PBE gives LaFeO2S (space group P4/mmm, #123) an average volume per atom of 14 A^3/atom.